DFT results

RuAl (ruthenium monoaluminide) (Pm-3m), Au diffusion by exchange with a vacancy, substitutional on the Ru site, paired with V_Ru by optB86b-vdW on r2SCAN geometries (remark: the same calculation in r2SCAN missed its lab check; an upper bound) -> activation energy of diffusion at a fixed vacancy concentration 2.17 eV
NbN (niobium mononitride) (P-6m2), Ru diffusion by exchange with a vacancy, Nb-substitutional, in a pair with V_Nb, rich limits at Δμi = 0 or zero vacancy formation energy, whichever is reached first, without other compounds by RPBE on r2SCAN geometries (remark: the same calculation in r2SCAN missed its lab check; diffusion in real samples may be far faster) -> activation energy of diffusion with equilibrium vacancies (Nb-rich) 5.04 eV, activation energy of diffusion with equilibrium vacancies (N-rich) 3.13 eV
Ni2TaAl (Fm-3m), r2SCAN structure by PBEsol (remark: the lattice has imaginary phonons at 295 K in one or more functionals) -> mean Fermi velocity 4.08 ×10⁵ m/s
hcp titanium, substitutional Cd atom (Cd_Ti) by PBEsol (remark: this method missed its lab check) -> lowest principal value of the elastic dipole (positive if it expands the crystal) 1.1 eV, middle principal value of the elastic dipole (positive if it expands the crystal) 1.1 eV, highest principal value of the elastic dipole (positive if it expands the crystal) 3.5 eV